Q: What does transition-state theory on r2SCAN+rVV10 give for the etch step (*Si)3Si(CH3) + HF(g) → (*Si)2SiF(CH3) + *SiH (HF breaking the Si-Si back bond) on Si(111), with one H on each top Si atom (1.15 nm² cell) (remark: this method missed its lab check on barriers; a lower path may exist)?
A: The log10 of the rate of crossing the barrier in s⁻¹ (from the gas at 1 Torr, per free site, 25 °C) is -26.2, the log10 of the rate of crossing the barrier in s⁻¹ (from the gas at 1 Torr, per free site, 250 °C) is -13.7, the log10 of the rate of crossing the barrier in s⁻¹ (from the gas at 1 Torr, per free site, 600 °C) is -6.9, the log10 of the rate constant of crossing the barrier in s⁻¹ (from the adsorbed state, 25 °C) is -20.2 and the log10 of the rate constant of crossing the barrier in s⁻¹ (from the adsorbed state, 250 °C) is -6.7.

Q: What does transition-state theory on HSE06-D3(BJ)//r2SCAN+rVV10 give for the reaction Ge-H* + AlCl3 → Ge-AlCl2* + HCl (ligand exchange on a hydrogen-ended surface) on H-terminated Ge(100)-(2×1) with one H per dimer atom (1.28 nm² cell) (remark: not checked against measurements; a higher saddle may lie on the way; other bonds change too; the products lie above the transition state)?
A: The log10 of the rate of crossing the barrier in s⁻¹ (from the gas at 1 Torr, per free site, 200 °C) is -1.4, the log10 of the rate of crossing the barrier in s⁻¹ (from the gas at 1 Torr, per free site, 300 °C) is -0.8, the log10 of the rate of crossing the barrier in s⁻¹ (from the gas at 1 Torr, per free site, 400 °C) is -0.3, the log10 of the rate constant of crossing the barrier in s⁻¹ (from the adsorbed state, 100 °C) is -4.3, the log10 of the rate constant of crossing the barrier in s⁻¹ (from the adsorbed state, 200 °C) is -0.6 and the log10 of the rate constant of crossing the barrier in s⁻¹ (from the adsorbed state, 300 °C) is 1.8.

Task: estimate the transition-state theory on HSE06-D3(BJ)//r2SCAN+rVV10 with a ωB97M-V cluster correction result for the etch step H(g) → H (on the site's own Si), with the surface's Si-Ge parted (the first reaction of H• near the Si-Ge back bond of (*Ge)(*GeCl)(*Si)SiCl) on Si0.5Ge0.5(100)-(2×1), with one Cl on each dimer atom (1.22 nm² cell) (remark: r2SCAN+rVV10 missed its lab check on barriers; another bond may react more easily; one random arrangement of the alloy; semilocal DFT tends to lower or remove radicals' barriers; the saddle may be that of another motion).
Answer: log10 of the rate of crossing the barrier in s⁻¹ (from the gas at 1 Torr, per free site, 25 °C) 4.1, log10 of the rate of crossing the barrier in s⁻¹ (from the gas at 1 Torr, per free site, 250 °C) 4.7 and log10 of the rate of crossing the barrier in s⁻¹ (from the gas at 1 Torr, per free site, 600 °C) 5.0

Q: What does transition-state theory on HSE06-D3(BJ)//r2SCAN+rVV10 give for the reaction N-SiI3* + NH3 → N-SiI2(NH2)* + HI (co-reactant's ligand exchange; following N-H* + SiI4 → N-SiI3* + HI; the grafted Si is bonded to one NH of the surface) on β-Si3N4(0001) functionalized with 6.0 NH2 and 6.0 NH per square nanometer (1.50 nm² cell) (remark: r2SCAN+rVV10 missed its lab check on barriers)?
A: The log10 of the rate of crossing the barrier in s⁻¹ (from the gas at 1 Torr, per free site, 100 °C) is -1.0, the log10 of the rate of crossing the barrier in s⁻¹ (from the gas at 1 Torr, per free site, 200 °C) is -0.5, the log10 of the rate of crossing the barrier in s⁻¹ (from the gas at 1 Torr, per free site, 300 °C) is -0.2 and the log10 of the rate of crossing the barrier in s⁻¹ (from the gas at 1 Torr, per free site, 400 °C) is 0.0.

Task: estimate the transition-state theory on rev-vdW-DF2//r2SCAN+rVV10 result for the reaction H2S → SH* + H* (dissociative adsorption) on uncovered InP(110) surface (1.47 nm² cell) (remark: r2SCAN+rVV10 missed its lab check on barriers).
Answer: log10 of the rate of crossing the barrier in s⁻¹ (from the gas at 1 Torr, per free site, 100 °C) 1.9, log10 of the rate of crossing the barrier in s⁻¹ (from the gas at 1 Torr, per free site, 200 °C) 1.9, log10 of the rate of crossing the barrier in s⁻¹ (from the gas at 1 Torr, per free site, 300 °C) 2.0, log10 of the rate of crossing the barrier in s⁻¹ (from the gas at 1 Torr, per free site, 400 °C) 2.1, log10 of the rate constant of crossing the barrier in s⁻¹ (from the adsorbed state, 100 °C) 2.5 and log10 of the rate constant of crossing the barrier in s⁻¹ (from the adsorbed state, 200 °C) 4.7

Task: estimate the transition-state theory on ωB97M-V//r2SCAN+rVV10 result for the reaction Cr(CO)6 → Cr(CO)5* + CO (neutral ligand's displacement) on α-cristobalite SiO2(101) with 4.9 Q3 silanols (single Si-OH) per nm² (1.63 nm² cell) (remark: not checked against measurements).
Answer: log10 of the rate of crossing the barrier in s⁻¹ (from the gas at 1 Torr, per free site, 100 °C) -11.0, log10 of the rate of crossing the barrier in s⁻¹ (from the gas at 1 Torr, per free site, 200 °C) -8.2, log10 of the rate of crossing the barrier in s⁻¹ (from the gas at 1 Torr, per free site, 300 °C) -6.3, log10 of the rate of crossing the barrier in s⁻¹ (from the gas at 1 Torr, per free site, 400 °C) -5.0, log10 of the rate constant of crossing the barrier in s⁻¹ (from the adsorbed state, 100 °C) -5.9 and log10 of the rate constant of crossing the barrier in s⁻¹ (from the adsorbed state, 200 °C) -1.7

Q: What does transition-state theory on r2SCAN+rVV10 give for the ligand transfer F* + SnCl4 → Cl* + SnFCl3, which hands Cl to a top La atom (originally bonded to 9 F) on LaF3 (0001) (1.33 nm² cell) (remark: this method missed its lab check on barriers; a lower path may exist; the products lie above the transition state)?
A: The log10 of the rate of crossing the barrier in s⁻¹ (from the gas at 1 Torr, per free site, 250 °C) is 2.7, the log10 of the rate of crossing the barrier in s⁻¹ (from the gas at 1 Torr, per free site, 350 °C) is 2.3, the log10 of the rate constant of crossing the barrier in s⁻¹ (from the adsorbed state, 150 °C) is 1.0, the log10 of the rate constant of crossing the barrier in s⁻¹ (from the adsorbed state, 250 °C) is 3.1 and the log10 of the rate constant of crossing the barrier in s⁻¹ (from the adsorbed state, 350 °C) is 4.5.

Q: What does transition-state theory on HSE06-D3(BJ)//r2SCAN+rVV10 give for the reaction O-H* + SiBr4 → O-SiBr3* + HBr (first ligand exchange) on hydroxylated α-Al2O3(0001) (15.3 bridging OH nm⁻²) (1.37 nm² cell) (remark: r2SCAN+rVV10 missed its lab check on barriers)?
A: The log10 of the rate of crossing the barrier in s⁻¹ (from the gas at 1 Torr, per free site, 100 °C) is -2.9, the log10 of the rate of crossing the barrier in s⁻¹ (from the gas at 1 Torr, per free site, 200 °C) is -2.1, the log10 of the rate of crossing the barrier in s⁻¹ (from the gas at 1 Torr, per free site, 300 °C) is -1.6, the log10 of the rate of crossing the barrier in s⁻¹ (from the gas at 1 Torr, per free site, 400 °C) is -1.2, the log10 of the rate constant of crossing the barrier in s⁻¹ (from the adsorbed state, 100 °C) is 0.1 and the log10 of the rate constant of crossing the barrier in s⁻¹ (from the adsorbed state, 200 °C) is 2.7.

Q: What does transition-state theory on HSE06-D3(BJ)//r2SCAN+rVV10 give for the reaction NH3(g) + CH3* → NH2* + CH4(g) (exchange with a surface group; the molecule's H atom bonds to the surface group's C atom, and the rest of the molecule stays on the surface) at a surface Ga atom on otherwise clean (10-10) surface of GaN subjected to +1.5% strain in the surface plane (a neighbouring N bears H, 1.35 nm² cell) (remark: not checked against measurements)?
A: The log10 of the rate of crossing the barrier in s⁻¹ (from the gas at 1 Torr, per free site, 700 °C) is 1.7, the log10 of the rate of crossing the barrier in s⁻¹ (from the gas at 1 Torr, per free site, 900 °C) is 1.8, the log10 of the rate of crossing the barrier in s⁻¹ (from the gas at 1 Torr, per free site, 1100 °C) is 1.9, the log10 of the rate constant of crossing the barrier in s⁻¹ (from the adsorbed state, 700 °C) is 5.1, the log10 of the rate constant of crossing the barrier in s⁻¹ (from the adsorbed state, 900 °C) is 6.5 and the log10 of the rate constant of crossing the barrier in s⁻¹ (from the adsorbed state, 1100 °C) is 7.5.

Task: estimate the transition-state theory on rev-vdW-DF2//r2SCAN+rVV10 result for the ligand transfer F* + In(CH3)3 → CH3* + InF(CH3)2, which hands CH3 to a top Hf atom (originally bonded to 6 F) on HfF4(100) (1.52 nm² cell) (remark: r2SCAN+rVV10 missed its lab check on barriers; the products lie above the transition state).
Answer: log10 of the rate of crossing the barrier in s⁻¹ (from the gas at 1 Torr, per free site, 250 °C) 4.4, log10 of the rate of crossing the barrier in s⁻¹ (from the gas at 1 Torr, per free site, 350 °C) 3.5, log10 of the rate constant of crossing the barrier in s⁻¹ (from the adsorbed state, 150 °C) 11.8, log10 of the rate constant of crossing the barrier in s⁻¹ (from the adsorbed state, 250 °C) 12.0 and log10 of the rate constant of crossing the barrier in s⁻¹ (from the adsorbed state, 350 °C) 12.1